Relaxed structures from a DFT study of Ti on Ge's site at the 30° Shockley partial in Ge (Fd-3m)

They can include metastable forms and reference structures, such as a clean host or a free molecule. Learned potentials proposed many of the starting structures, and made any amorphous part.

The defect in the perfect supercell (Ge575Ti, charge +2), relaxed in r2SCAN:
576
Lattice="20.8635 -19.6703 0 20.8635 19.6703 0 0 0 16.0607" pbc="T T T"
Ge 20.859 -19.667 -0.001
Ge 20.862 -17.207 -0.002
Ge 23.181 -16.39 0
Ge 16.229 -13.928 -0.001
Ge 23.181 -13.929 -0.001
Ge 18.547 -13.111 0
Ge 25.501 -13.11 0.002
Ge 11.592 -10.652 0
Ge 18.548 -10.65 -0.001
Ge 25.498 -10.649 -0.001
Ge 13.909 -9.835 0
Ge 20.866 -9.83 0
Ge 27.815 -9.813 0.02
Ge 13.911 -7.374 0
Ge 20.868 -7.37 -0.001
Ge 9.27 -6.559 0.001
Ge 16.229 -6.557 0
Ge 23.186 -6.552 0.001
Ge 9.271 -4.098 0
Ge 16.23 -4.096 0
Ge 23.186 -4.092 0
Ge 30.162 -4.079 0.002
Ge 4.633 -3.279 0
Ge 11.589 -3.283 0
Ge 18.547 -3.277 0
Ge 25.503 -3.275 0
Ge 4.633 -0.819 0
Ge 11.59 -0.822 0
Ge 18.548 -0.817 0
Ge 25.503 -0.816 0.001
Ge 6.951 -0.004 0
Ge 13.909 -0.009 0.001
Ge 20.866 0.001 0.001
Ge 27.821 0 0
Ge 6.95 2.457 0.001
Ge 13.912 2.452 0.003
Ge 20.866 2.461 0
Ge 27.818 2.46 0
Ge 34.774 2.463 0
Ge 9.27 3.268 0.001
Ge 16.228 3.271 0
Ge 23.184 3.28 0.001
Ge 30.136 3.276 0.001
Ge 37.09 3.28 0
Ge 9.264 5.73 0.006
Ge 16.237 5.734 0.002
Ge 23.183 5.74 0
Ge 30.137 5.738 0
Ge 18.551 6.56 -0.001
Ge 25.5 6.559 0.001
Ge 32.454 6.556 0.001
Ge 11.585 8.976 0.011
Ge 25.498 9.018 0
Ge 27.816 9.835 0.001
Ge 27.815 12.295 0
Ge 23.175 13.118 0
Ge 23.177 15.577 -0.001
Ge 13.942 9.826 0.055
Ge 19.704 -16.388 2.007
Ge 19.706 -13.929 2.007
Ge 26.656 -13.933 2.009
Ge 15.069 -13.112 2.008
Ge 22.024 -13.109 2.008
Ge 15.071 -10.651 2.007
Ge 28.984 -10.653 2.01
Ge 22.026 -10.65 2.006
Ge 10.431 -9.836 2.008
Ge 17.388 -9.833 2.008
Ge 24.344 -9.828 2.01
Ge 31.295 -9.811 2.007
Ge 10.431 -7.375 2.008
Ge 17.39 -7.372 2.007
Ge 24.355 -7.369 2.003
Ge 31.306 -7.347 1.992
Ge 12.749 -6.558 2.008
Ge 19.707 -6.554 2.008
Ge 26.677 -6.55 2.001
Ge 33.628 -6.546 1.96
Ge 5.792 -4.097 2.007
Ge 12.751 -4.097 2.008
Ge 19.708 -4.094 2.007
Ge 26.666 -4.091 2.007
Ge 33.599 -4.079 1.988
Ge 8.11 -3.281 2.008
Ge 15.069 -3.281 2.008
Ge 22.025 -3.276 2.008
Ge 28.983 -3.276 2.004
Ge 35.923 -3.279 1.998
Ge 1.155 -0.816 2.006
Ge 8.111 -0.821 2.008
Ge 15.07 -0.821 2.009
Ge 22.025 -0.816 2.008
Ge 28.981 -0.816 2.008
Ge 35.929 -0.817 2.005
Ge 3.473 0 2.008
Ge 10.429 -0.006 2.008
Ge 17.387 -0.001 2.008
Ge 24.343 0.002 2.009
Ge 31.299 -0.007 2.003
Ge 38.246 0.003 2.006
Ge 3.474 2.46 2.007
Ge 10.429 2.455 2.01
Ge 17.39 2.461 2.008
Ge 24.342 2.461 2.008
Ge 31.298 2.458 2.006
Ge 38.25 2.463 2.007
Ge 5.792 3.277 2.009
Ge 12.748 3.268 2.009
Ge 19.706 3.28 2.008
Ge 26.66 3.279 2.009
Ge 33.614 3.278 2.008
Ge 12.748 5.731 2.017
Ge 19.708 5.74 2.008
Ge 26.658 5.738 2.008
Ge 33.615 5.74 2.007
Ge 15.064 6.542 2.003
Ge 8.109 6.558 2.012
Ge 22.024 6.561 2.008
Ge 28.976 6.556 2.009
Ge 22.02 9.02 2.005
Ge 28.976 9.017 2.008
Ge 24.338 9.839 2.007
Ge 17.404 9.861 2.001
Ge 17.358 12.32 1.991
Ge 24.335 12.298 2.006
Ge 19.687 13.123 1.998
Ge 26.654 13.113 2.008
Ge 19.696 15.582 2.002
Ge 22.016 16.395 2.006
Ge 15.103 9.005 2.07
Ge 20.861 -19.666 4.015
Ge 20.862 -17.207 4.014
Ge 23.18 -16.389 4.015
Ge 16.23 -13.929 4.015
Ge 23.181 -13.93 4.015
Ge 18.547 -13.11 4.015
Ge 25.498 -13.111 4.016
Ge 11.592 -10.652 4.015
Ge 18.55 -10.65 4.014
Ge 25.504 -10.652 4.014
Ge 13.91 -9.835 4.015
Ge 20.867 -9.83 4.015
Ge 27.82 -9.828 4.016
Ge 13.912 -7.374 4.015
Ge 20.872 -7.371 4.013
Ge 27.826 -7.368 4.014
Ge 9.269 -6.559 4.016
Ge 16.23 -6.556 4.016
Ge 23.191 -6.553 4.013
Ge 30.142 -6.552 4.009
Ge 9.271 -4.098 4.015
Ge 16.23 -4.096 4.015
Ge 23.186 -4.094 4.015
Ge 30.139 -4.09 4.014
Ge 37.084 -4.082 4.01
Ge 4.632 -3.278 4.015
Ge 11.589 -3.281 4.015
Ge 18.547 -3.277 4.016
Ge 25.503 -3.277 4.015
Ge 32.457 -3.277 4.012
Ge 4.633 -0.819 4.015
Ge 11.59 -0.82 4.015
Ge 18.549 -0.816 4.015
Ge 25.503 -0.817 4.015
Ge 32.454 -0.816 4.015
Ge 39.406 -0.812 4.013
Ge 6.951 -0.002 4.016
Ge 13.908 -0.004 4.015
Ge 20.866 0.002 4.016
Ge 27.82 0.001 4.016
Ge 34.772 0.002 4.014
Ge 6.952 2.458 4.015
Ge 13.91 2.458 4.017
Ge 20.866 2.462 4.015
Ge 27.82 2.461 4.016
Ge 34.774 2.462 4.016
Ge 9.269 3.276 4.016
Ge 16.226 3.278 4.014
Ge 23.183 3.281 4.016
Ge 30.137 3.276 4.015
Ge 37.091 3.281 4.015
Ge 9.27 5.736 4.017
Ge 16.231 5.742 4.02
Ge 23.182 5.74 4.015
Ge 30.138 5.738 4.014
Ge 11.585 6.559 4.018
Ge 18.546 6.564 4.013
Ge 25.5 6.559 4.016
Ge 32.455 6.557 4.016
Ge 11.584 9.019 4.013
Ge 18.546 9.024 4.017
Ge 25.496 9.018 4.015
Ge 20.863 9.845 4.013
Ge 27.815 9.835 4.016
Ge 13.89 9.862 4.028
Ge 13.906 12.322 3.996
Ge 20.85 12.304 4.008
Ge 27.814 12.295 4.015
Ge 16.223 13.128 4.015
Ge 23.172 13.118 4.012
Ge 23.176 15.577 4.014
Ge 18.54 16.398 4.014
Ge 19.704 -16.388 6.022
Ge 19.706 -13.929 6.022
Ge 26.657 -13.932 6.022
Ge 15.069 -13.111 6.022
Ge 22.023 -13.109 6.022
Ge 15.072 -10.651 6.022
Ge 22.027 -10.651 6.022
Ge 28.976 -10.651 6.022
Ge 10.431 -9.836 6.023
Ge 17.39 -9.832 6.022
Ge 24.345 -9.83 6.023
Ge 31.289 -9.824 6.022
Ge 10.431 -7.375 6.022
Ge 17.393 -7.373 6.022
Ge 24.348 -7.371 6.022
Ge 31.296 -7.364 6.022
Ge 12.749 -6.558 6.023
Ge 19.712 -6.553 6.022
Ge 26.664 -6.552 6.023
Ge 33.611 -6.546 6.022
Ge 5.791 -4.097 6.022
Ge 12.75 -4.097 6.022
Ge 19.709 -4.094 6.022
Ge 26.663 -4.093 6.023
Ge 33.611 -4.086 6.024
Ge 8.11 -3.281 6.023
Ge 15.068 -3.28 6.023
Ge 22.026 -3.276 6.023
Ge 28.98 -3.278 6.024
Ge 35.929 -3.273 6.023
Ge 1.156 -0.815 6.022
Ge 8.111 -0.82 6.022
Ge 15.07 -0.819 6.022
Ge 22.026 -0.817 6.022
Ge 28.98 -0.817 6.023
Ge 35.93 -0.812 6.023
Ge 3.474 0.001 6.023
Ge 10.429 -0.003 6.022
Ge 17.386 0.001 6.022
Ge 24.344 0.001 6.024
Ge 31.296 0.001 6.025
Ge 38.247 0.004 6.023
Ge 3.475 2.46 6.022
Ge 10.43 2.457 6.022
Ge 17.389 2.463 6.021
Ge 24.343 2.461 6.022
Ge 31.297 2.461 6.024
Ge 38.25 2.464 6.022
Ge 5.792 3.279 6.023
Ge 12.747 3.276 6.022
Ge 19.705 3.283 6.023
Ge 26.66 3.28 6.024
Ge 33.614 3.28 6.023
Ge 12.748 5.738 6.022
Ge 19.705 5.743 6.022
Ge 26.659 5.739 6.023
Ge 33.616 5.74 6.023
Ge 8.11 6.559 6.023
Ge 15.062 6.563 6.022
Ge 22.023 6.563 6.023
Ge 28.977 6.555 6.024
Ge 15.072 9.025 6.021
Ge 22.019 9.022 6.022
Ge 28.977 9.016 6.023
Ge 24.337 9.84 6.023
Ge 17.385 9.85 6.022
Ge 17.383 12.31 6.022
Ge 24.33 12.299 6.022
Ge 19.7 13.123 6.023
Ge 26.651 13.114 6.023
Ge 19.699 15.583 6.022
Ge 22.018 16.396 6.023
Ge 20.861 -19.666 8.03
Ge 20.863 -17.207 8.03
Ge 23.18 -16.389 8.03
Ge 16.23 -13.928 8.029
Ge 23.182 -13.93 8.029
Ge 18.547 -13.109 8.03
Ge 25.499 -13.11 8.029
Ge 11.592 -10.652 8.03
Ge 25.503 -10.651 8.03
Ge 18.55 -10.65 8.029
Ge 13.91 -9.834 8.03
Ge 20.868 -9.83 8.03
Ge 27.82 -9.827 8.029
Ge 13.912 -7.374 8.03
Ge 20.872 -7.371 8.031
Ge 27.826 -7.368 8.032
Ge 9.269 -6.558 8.03
Ge 16.23 -6.556 8.029
Ge 23.192 -6.552 8.033
Ge 30.143 -6.552 8.037
Ge 9.271 -4.097 8.03
Ge 16.23 -4.096 8.029
Ge 23.186 -4.093 8.031
Ge 30.139 -4.09 8.034
Ge 37.084 -4.082 8.036
Ge 4.632 -3.278 8.031
Ge 11.589 -3.281 8.03
Ge 18.547 -3.276 8.03
Ge 25.504 -3.276 8.033
Ge 32.457 -3.278 8.039
Ge 4.633 -0.818 8.03
Ge 11.59 -0.82 8.029
Ge 18.548 -0.816 8.029
Ge 25.503 -0.817 8.031
Ge 32.455 -0.816 8.033
Ge 39.406 -0.812 8.031
Ge 6.951 -0.002 8.03
Ge 13.908 -0.004 8.03
Ge 20.866 0.003 8.03
Ge 27.821 0 8.032
Ge 34.772 0.002 8.033
Ge 6.952 2.458 8.029
Ge 13.91 2.458 8.027
Ge 20.866 2.462 8.029
Ge 27.82 2.46 8.031
Ge 34.774 2.462 8.03
Ge 9.269 3.276 8.029
Ge 16.226 3.278 8.03
Ge 23.183 3.281 8.03
Ge 30.138 3.276 8.033
Ge 37.091 3.282 8.03
Ge 9.27 5.736 8.028
Ge 16.232 5.741 8.022
Ge 23.182 5.74 8.029
Ge 30.138 5.738 8.032
Ge 11.585 6.559 8.027
Ge 18.547 6.563 8.031
Ge 25.5 6.56 8.031
Ge 32.455 6.557 8.03
Ge 11.584 9.019 8.03
Ge 18.546 9.023 8.026
Ge 25.497 9.019 8.03
Ge 20.863 9.845 8.032
Ge 27.815 9.835 8.031
Ge 13.891 9.862 8.016
Ge 13.906 12.321 8.048
Ge 20.851 12.304 8.035
Ge 27.814 12.295 8.029
Ge 16.223 13.128 8.031
Ge 23.172 13.119 8.033
Ge 23.176 15.577 8.031
Ge 18.54 16.398 8.032
Ge 19.704 -16.388 10.038
Ge 19.706 -13.928 10.037
Ge 26.656 -13.933 10.035
Ge 15.069 -13.112 10.037
Ge 22.024 -13.108 10.037
Ge 15.071 -10.65 10.037
Ge 28.983 -10.652 10.034
Ge 22.026 -10.649 10.037
Ge 10.431 -9.836 10.038
Ge 17.389 -9.832 10.037
Ge 24.344 -9.827 10.036
Ge 31.294 -9.812 10.037
Ge 10.431 -7.375 10.037
Ge 17.39 -7.372 10.037
Ge 24.355 -7.368 10.042
Ge 12.749 -6.558 10.037
Ge 19.708 -6.553 10.037
Ge 26.677 -6.55 10.046
Ge 5.792 -4.097 10.037
Ge 12.75 -4.097 10.037
Ge 19.708 -4.093 10.037
Ge 26.667 -4.091 10.04
Ge 8.111 -3.281 10.038
Ge 15.069 -3.281 10.037
Ge 22.025 -3.275 10.038
Ge 28.984 -3.276 10.045
Ge 35.923 -3.279 10.05
Ge 1.155 -0.816 10.038
Ge 8.111 -0.82 10.037
Ge 15.07 -0.821 10.036
Ge 22.026 -0.816 10.037
Ge 28.982 -0.817 10.039
Ge 35.93 -0.817 10.04
Ge 3.474 0.001 10.038
Ge 10.43 -0.005 10.037
Ge 17.387 -0.001 10.037
Ge 24.343 0.002 10.039
Ge 31.301 -0.008 10.047
Ge 38.246 0.003 10.04
Ge 3.475 2.46 10.037
Ge 10.43 2.456 10.034
Ge 17.39 2.461 10.035
Ge 24.343 2.461 10.037
Ge 31.299 2.457 10.041
Ge 38.251 2.463 10.037
Ge 5.793 3.278 10.037
Ge 12.748 3.268 10.036
Ge 19.707 3.28 10.037
Ge 26.66 3.279 10.039
Ge 33.614 3.278 10.038
Ge 12.749 5.731 10.026
Ge 19.708 5.74 10.036
Ge 26.659 5.739 10.038
Ge 33.615 5.741 10.038
Ge 15.065 6.541 10.039
Ge 8.11 6.558 10.033
Ge 22.024 6.561 10.038
Ge 28.977 6.556 10.039
Ge 15.105 9.003 9.972
Ge 22.02 9.021 10.039
Ge 28.976 9.017 10.038
Ge 24.338 9.839 10.039
Ge 17.404 9.861 10.043
Ge 24.335 12.299 10.038
Ge 19.688 13.123 10.047
Ge 26.655 13.114 10.038
Ge 19.696 15.582 10.042
Ge 22.016 16.395 10.039
Ge 31.306 -7.347 10.053
Ge 33.628 -6.549 10.086
Ge 33.599 -4.081 10.063
Ge 17.359 12.319 10.052
Ge 20.86 -19.667 12.045
Ge 20.863 -17.207 12.045
Ge 23.181 -16.389 12.045
Ge 16.229 -13.928 12.045
Ge 23.182 -13.929 12.045
Ge 18.547 -13.11 12.045
Ge 25.501 -13.109 12.043
Ge 11.592 -10.652 12.045
Ge 18.548 -10.649 12.044
Ge 25.498 -10.649 12.045
Ge 13.91 -9.835 12.045
Ge 20.866 -9.83 12.045
Ge 27.814 -9.812 12.026
Ge 13.911 -7.373 12.045
Ge 20.868 -7.37 12.044
Ge 9.27 -6.559 12.046
Ge 16.229 -6.556 12.045
Ge 23.186 -6.551 12.045
Ge 9.271 -4.098 12.045
Ge 16.23 -4.095 12.044
Ge 23.186 -4.092 12.045
Ge 30.163 -4.08 12.046
Ge 4.633 -3.279 12.046
Ge 11.589 -3.283 12.045
Ge 18.547 -3.277 12.045
Ge 25.504 -3.275 12.047
Ge 4.633 -0.818 12.044
Ge 11.59 -0.821 12.044
Ge 18.548 -0.816 12.044
Ge 25.503 -0.816 12.045
Ge 39.405 -0.814 12.048
Ge 6.952 -0.004 12.045
Ge 13.909 -0.009 12.044
Ge 20.866 0.002 12.046
Ge 27.821 0 12.047
Ge 6.951 2.458 12.044
Ge 13.912 2.452 12.041
Ge 20.866 2.461 12.044
Ge 27.819 2.46 12.046
Ge 34.774 2.463 12.045
Ge 9.27 3.268 12.044
Ge 16.228 3.271 12.045
Ge 23.184 3.281 12.046
Ge 30.137 3.276 12.046
Ge 37.09 3.28 12.045
Ge 9.265 5.731 12.038
Ge 16.238 5.734 12.04
Ge 23.183 5.74 12.045
Ge 30.137 5.739 12.046
Ge 11.592 6.516 12.048
Ge 18.551 6.561 12.045
Ge 25.5 6.559 12.046
Ge 32.454 6.556 12.045
Ge 11.585 8.976 12.031
Ge 18.546 9.02 12.05
Ge 25.498 9.018 12.045
Ge 13.942 9.824 11.986
Ge 20.863 9.844 12.048
Ge 27.816 9.835 12.046
Ge 20.855 12.304 12.047
Ge 27.815 12.295 12.045
Ge 23.176 13.118 12.046
Ge 23.177 15.578 12.045
Ge 18.531 16.396 12.049
Ge 27.848 -7.353 12.06
Ge 30.178 -6.545 12.087
Ge 37.071 -4.08 12.071
Ge 32.496 -3.305 12.123
Ge 32.46 -0.832 12.054
Ge 34.769 -0.002 12.05
Ge 16.17 13.123 12.059
Ge 13.8 12.428 12.227
Ge 19.701 -16.391 14.053
Ge 19.704 -13.929 14.052
Ge 26.652 -13.931 14.052
Ge 15.069 -13.113 14.053
Ge 22.023 -13.11 14.053
Ge 15.07 -10.65 14.052
Ge 28.908 -10.666 14.053
Ge 22.023 -10.65 14.052
Ge 10.431 -9.837 14.053
Ge 17.388 -9.833 14.053
Ge 24.341 -9.827 14.053
Ge 31.232 -9.842 14.051
Ge 10.431 -7.375 14.053
Ge 17.389 -7.372 14.052
Ge 24.345 -7.368 14.053
Ge 31.527 -7.218 14.053
Ge 12.749 -6.559 14.053
Ge 19.707 -6.553 14.053
Ge 26.662 -6.547 14.054
Ge 33.6 -4.392 14.062
Ge 5.792 -4.097 14.053
Ge 12.75 -4.097 14.053
Ge 19.707 -4.093 14.052
Ge 26.668 -4.087 14.054
Ge 8.11 -3.283 14.053
Ge 15.068 -3.281 14.053
Ge 22.025 -3.275 14.054
Ge 28.989 -3.281 14.055
Ge 35.831 -3.306 14.055
Ge 1.156 -0.815 14.052
Ge 8.11 -0.822 14.053
Ge 15.07 -0.82 14.053
Ge 22.026 -0.816 14.053
Ge 28.98 -0.819 14.054
Ge 35.92 -0.831 14.053
Ge 3.475 0.001 14.053
Ge 10.428 -0.01 14.053
Ge 17.387 -0.002 14.053
Ge 24.343 0.002 14.054
Ge 31.299 -0.005 14.055
Ge 38.236 -0.005 14.053
Ge 3.475 2.462 14.052
Ge 10.427 2.451 14.052
Ge 17.391 2.459 14.052
Ge 24.342 2.461 14.053
Ge 31.296 2.46 14.053
Ge 38.246 2.461 14.052
Ge 5.795 3.276 14.053
Ge 12.749 3.25 14.053
Ge 19.707 3.279 14.053
Ge 26.66 3.279 14.054
Ge 33.613 3.277 14.054
Ge 12.75 5.708 14.052
Ge 19.708 5.739 14.052
Ge 26.659 5.739 14.053
Ge 33.615 5.741 14.053
Ge 8.118 6.541 14.053
Ge 15.063 6.52 14.052
Ge 22.025 6.561 14.053
Ge 28.977 6.555 14.054
Ge 15.085 8.981 14.051
Ge 22.022 9.02 14.052
Ge 28.976 9.017 14.053
Ge 24.34 9.839 14.054
Ge 17.387 9.86 14.053
Ti 12.744 10.97 14.056
Ge 17.364 12.324 14.052
Ge 24.335 12.298 14.053
Ge 19.691 13.121 14.053
Ge 26.655 13.113 14.054
Ge 19.698 15.582 14.052
Ge 22.017 16.395 14.053
Ge 13.796 12.44 15.872
Ge 27.848 -7.354 16.047
Ge 30.179 -6.544 16.021
Ge 37.072 -4.079 16.036
Ge 32.492 -3.301 15.994
Ge 16.169 13.125 16.046
Ge 32.459 -0.829 16.055
Ge 39.405 -0.814 16.057
Ge 34.769 -0.002 16.058
Ge 11.592 6.516 16.057
Ge 18.546 9.02 16.054
Ge 20.863 9.844 16.059
Ge 20.855 12.303 16.057
Ge 18.532 16.396 16.058
